Simulation summary

| Formula | Symmetry | Functional | Result |
|---|---|---|---|
| PuSc2Tl3Te6 | C2/m | r2SCAN+rVV10 | electron effective mass m* 11.00 m0 |
| Mo14WNb | P4/mmm | r2SCAN | Nb 4d partial density of states at the Fermi level per eV per Nb atom 0.34; W 5d partial density of states at the Fermi level per eV per W atom 0.32; Mo 4d partial density of states at the Fermi level per eV per Mo atom 0.40 |